TASK gives a C dangling bond (backed by three Si, a C adatom over a second-layer C) with P in place of the C near the interface of SiO2 on the polar faces of 4H-SiC (0.4 Å into the amorphous SiO2 from interface 1, the Si face, (0001), of 4H-SiC against SiO2) (remark: one site in one model; shallow levels aren't counted) an equilibrium defect charge at E_F − E_V = 0, referenced to the 4H-SiC valence band of 2 e and a most stable charge state when E_F lies at the CBM of 4H-SiC of 0.00 e. hybrid DFT (HSE06) predicts that an O vacancy near the (0001)-oriented 4H-SiC/Al2O3 interface (a-Al2O3, 0.8 Å from interface 1 with the Si-terminated (0001) face of 4H-SiC) (remark: one site in one model; shallow levels aren't counted; includes a wider rearrangement of the stack; a lower structure may be missing) has an equilibrium defect charge at E_F − E_V = 0, referenced to the 4H-SiC valence band of 2 e and a most stable charge state when E_F lies at the CBM of 4H-SiC of 0.00 e.